Simulation summary

At the DFT (PBEsol) level, Rh$_2$ScSn [P4/mmm] shows a bulk modulus of 172 GPa.
According to WC, TaNiCu [P-6m2] (remark: doubtful: it includes the strain energy of another functional's geometry) has an energy of formation of -0.12 eV/atom.
At the hybrid DFT (HSE06) level, the (110) BaSr$_3$Zn$_2$ surface [C2/m] (t$_{film}$ = 8.6 Å) shows a work function of 2.56 eV.
According to DFT (r2SCAN), Se substituting for Zn (site 1 of 2) in Zn3Ta2O8 [C2/c] (1 in 6) has a lattice constant a of 9.131 Å, a lattice constant b of 8.563 Å, a lattice constant c of 9.403 Å, a mean distance from the doped site to its 4 nearest neighbours of 2.234 Å and a change in volume per atom of 4.059 %.
According to DFT (PBEsol), BaKSb [F$\bar{4}$3m] has a lowest optical phonon at the zone centre (negative if imaginary) of 93.28 cm⁻¹.
At the MS0 level, the (11$\bar{2}$0) C$_4$Hf$_2$MoNb surface [R3m] (t$_{film}$ = 8.0 Å) shows a density of states within about 0.2 eV of the Fermi level of 0.324 states/eV per atom.
According to DFT (PBEsol), a neutral N interstitial in Ti5O [C2/c] (36-atom cell, Ti-rich) has a defect formation energy of -4.08 eV.
According to DFT (r2SCAN), BiLaNi [F$\bar{4}$3m] has a lattice constant a of 6.705 Å.
According to DFT (PBEsol), Ga2AlPSb2 [P1] has a lattice constant a of 4.177 Å, a lattice constant b of 8.352 Å and a lattice constant c of 9.297 Å.
According to HISS, the (100) PdSr$_2$ surface [I4/mcm] (t$_{film}$ = 7.4 Å) (remark: doubtful: it includes the strain energy of another functional's geometry) has a surface energy of 0.26 J/m2.
At the hybrid DFT (HSE06) level, BaCaO2 [P4/mmm] shows a shear modulus (Hill average) of 49.31 GPa, a Young's modulus (Hill average) of 124.7 GPa, an energy of mixing from BaO and CaO in the Fm-3m structure of 193.7 meV/atom, a Poisson's ratio (Hill average) of 0.265, a longitudinal speed of sound in a polycrystal of 5.642 km/s and a transverse speed of sound in a polycrystal of 3.191 km/s.
At the DFT (r2SCAN) level, Co$_{10}$CuNi [Cm] shows a mean distance from Ni to its 12 nearest neighbours of 2.475 Å and a mean distance from Cu to its 12 nearest neighbours of 2.484 Å.
At the DFT (PBEsol) level, Au$_3$Cu$_2$ [I4/mmm] shows a volume of 14.8 Å³/atom.
At the M06-2X level, Ge$_{10}$SiSn$_5$ [P3m1] (remark: doubtful) shows a computed widest gap near the Fermi level of 1.098 eV and a computed gap between filled and empty levels of 1.098 eV.
According to hybrid DFT (HSE06), the (11$\bar{2}$0) Lu$_2$O$_2$Se surface [P6$_3$/mmc] (t$_{film}$ = 3.7 Å) has an electron affinity of 2.82 eV.
At the DFT (r2SCAN) level, As substituting for P (site 1 of 3) in W2P3 [C2/m] (1 in 18) shows a lattice constant a of 12.80 Å, a lattice constant b of 3.219 Å, a lattice constant c of 9.268 Å, a mean distance from the doped site to its 4 nearest neighbours of 2.505 Å and a change in volume per atom of 0.815 %.
At the DFT (r2SCAN) level, HfPdNiAl [P-6m2] shows a lattice constant a of 4.156 Å, a lattice constant c of 8.320 Å, a density of 9.890 g/cm³, a mean distance to the nearest neighbour of 2.561 Å and a shortest distance between two atoms of 2.470 Å.
According to optPBE-vdW, the (010) CoGeZr surface [Pnma] (t$_{film}$ = 9.7 Å) has a work function of 4.42 eV.
According to PET-MAD-S 1.6 (machine-learned potential), a neutral vacant Cd site (next to 4 Te) in Cd$_3$Mg$_3$STe$_5$ [P3m1] (48-atom host supercell, chemical potentials taken from the elemental phases) has a defect formation energy of 2.32 eV.
At the hybrid DFT (HSE06) level, the (100) AgBr$_6$Cs$_2$Cu surface [I4/mmm] (t$_{film}$ = 14.8 Å) shows a computed band gap of 1.10 eV.
According to DFT (PBEsol), CGa$_6$Zr$_{10}$ [P$\bar{3}$1m] has a density of states within about 0.4 eV of the Fermi level of 0.850 states/eV per atom, a shear modulus (Hill average) of 64.18 GPa, a Young's modulus (Hill average) of 163.3 GPa, an elastic constant C11 of 229.5 GPa, an elastic constant C12 of 95.65 GPa and an elastic constant C13 of 74.28 GPa.
At the TASK level, substitutional Zn on the Al site (site 1 of 2) in Al$_3$Ga$_2$N$_5$ [I4/mmm] (substitution level 1/15) (remark: doubtful: the moment doesn't fit the electron count, so bands are partly filled on this k-mesh) shows a net spin moment of the cell of 0.698 μB and a largest spin moment on one atom of 0.052 μB.
At the DFT (r2SCAN) level, substitutional Au on the Ru site (site 4 of 4) in RhRu$_4$ [P$\bar{3}$m1] (with 12.5% gold) shows a lattice constant a of 2.719 Å, a lattice constant c of 21.79 Å, a mean distance from the doped site to its 12 nearest neighbours of 2.806 Å and a change in volume per atom of 3.058 %.
According to SOGGA, Ga substituting for Ti in B11 TiAu [P4/nmm] (1 in 16) has a substitution energy of 0.51 eV.